{"formula": "KLiS", "sg": "P4/nmm", "xc": "r2SCAN", "pressure coefficient of the highest zone-center phonon frequency [cm⁻¹ per GPa]": 10.09, "Grüneisen parameter γ of the highest Γ-point mode": 0.76, "pressure derivative of the highest Raman-active phonon frequency [cm⁻¹ per GPa]": 15.16, "min. mode Gruneisen parameter at Γ (wavenumbers over 50 cm⁻¹)": 0.76, "bulk modulus under hydrostatic pressure [GPa]": 31, "ω_max(Γ) without LO-TO splitting [cm-1]": 408}
{"formula": "perovskite CaNiH3", "xc": "r2SCAN", "pressure coefficient of the highest zone-center phonon frequency [cm⁻¹ per GPa]": 19.38, "Grüneisen parameter γ of the highest Γ-point mode": 1.66, "min. mode Gruneisen parameter at Γ (wavenumbers over 50 cm⁻¹)": 0.66, "bulk modulus under hydrostatic pressure [GPa]": 101, "ω_max(Γ) without LO-TO splitting [cm-1]": 1183}